Calculated properties

crystal  symmetry  system  measured  functional  remark  result
PbTe  P63/mmc  (11-20) surface, 9.0 Å film  PbTe (phase not stated): electron affinity 4.6 eV (77 K)  r2SCAN  -  electron affinity χ 3.79 eV
TiCu4ZnAl2  P4/mmm  -  -  HSE06  -  N(E) within ~0.4 eV of EF 0.317 states/eV per atom
(1 1 0) Y2PtAg surface  #123  5.0 Å thick film  -  PBEsol  -  electron work function 3.14 eV
CoNi4  #12  -  -  PBEsol+DMFT  -  maximum dynamically screened moment of a d shell in the paramagnetic state 1.141 Bohr magnetons; largest instantaneous d-shell magnetic moment 1.708 Bohr magnetons; mass enhancement m*/m 2.437
Rb2GeClIBr2  #71  -  -  HSE06  -  hole effective mass mh* harmonically averaged over directions 0.150 m_0
(1 0 0) Zn5S3Se2 surface  #44  7.7 Å thick film  -  sX-LDA  -  ionization potential (IP) 6.75 eV
rhombohedral boron nitride  -  neutral interstitial H, 64-atom supercell  -  mTASK  -  total spin moment ms of the cell 1 Bohr magnetons; maximum local spin moment 0.100 Bohr magnetons
Ti6PtSn  Pm-3  Zn substituting for Pt, 1 in 4  -  rev-vdW-DF2  doubtful: it includes the strain energy of another functional's geometry  energy of substitution 2.02 eV
CsNaTiO3  #63  P dopant on an O site (6-fold site), 1 of 18 replaced  -  r2SCAN  -  energy of substitution 6.22 eV
(10-10) Ca2Cu3Zn surface  #194  4.6 Å thick film  -  r2SCAN  -  average nearest-neighbor distance 2.610 Å; slab thickness between the outermost nuclei 3.442 Å; minimum distance between any two atoms 2.342 Å
HfNb2N  #129  -  -  LDA  -  N(E) within ~0.2 eV of EF 0.813 states/eV per atom
(1 0 0) Cs2AgAuCl6 surface  #139  10.8 Å thick film  -  r2SCAN  -  electron affinity χ 5.29 eV